Simulation summary

Na9Sn4 in P6_3/mmc
functional: r²SCAN
colour CIELAB (L*): 69
colour CIELAB (a*): 1
colour CIELAB (b*): -15
colour CIELAB (C*): 15

Y3ScO in Pm-3m
functional: r²SCAN
states at the Fermi level: 0.87 per eV per atom

Fr2PdBr6 in Fm-3m
functional: r2SCAN+rVV10
electron density of states mass: 1.3 m_e
effective density of conduction states at 300 K: 3.5e+19 per cm³
distance to the next conduction band: 0.74 eV
hole mass: 1.9 m_e
hole density of states mass: 7.2 m_e
effective density of valence states at 300 K: 4.8e+20 per cm³

WIr in P4/mmm
functional: r²SCAN
absorption of a small sphere in water (400 to 700 nm): 8.6 μm²/μm³
absorption of a small sphere in water (700 to 1350 nm): 4.6 μm²/μm³

V4ReRu in P4/mmm
functional: r²SCAN
plasma frequency: 5.26 eV
rms Fermi velocity: 5.05 ×10⁵ m/s
resistivity times mean free path: 10.4 ×10⁻¹⁶ Ω m²
lowest plasma frequency: 4.69 eV
highest plasma frequency: 5.52 eV
resistivity times mean free path along best axis: 9.65 ×10⁻¹⁶ Ω m²

Ba3OSeS in P2_1/m
functional: r2SCAN+rVV10
electron effective mass: 0.71 m_e

La6Mg3N in R-3m
functional: r²SCAN
magnetisation: 0.090 T
spin polarisation at Fermi level: 8 %

Sn2SeI2 in R-3m
functional: HSE06
computed least direct gap: 1.07 eV
computed band gap with spin-orbit coupling: 0.94 eV
computed least direct gap with spin-orbit coupling: 0.94 eV

EuMn2O3 in P-3m1
functional: r2SCAN+U
electrons per atom (filled shells, Eu 5d): 1.2
band centre from the Fermi level (filled shells, Eu 5d): -4.77 eV
electrons per atom (filled shells, Eu 4f): 6.8
band centre from the Fermi level (filled shells, Eu 4f): -0.42 eV
electrons per atom (filled shells, Mn 3d): 5.2
band centre from the Fermi level (filled shells, Mn 3d): -4.35 eV

Ba4Ni in Pm-3m
functional: r²SCAN
elastic constant (C11): 22.1 GPa
elastic constant (C12): 8.6 GPa
elastic constant (C44): 9.0 GPa

Ba3EuI8 in I4/mmm
functional: r2SCAN+rVV10
magnetisation: 0.15 T

Lu2Mo3O12 in P-421m
functional: r²SCAN
shear modulus: 36.6 GPa
Young's modulus: 93.8 GPa
Poisson ratio: 0.28
density: 5.00 g/cm³
hydrostatic bulk modulus: 71.2 GPa
universal anisotropy index: 0.04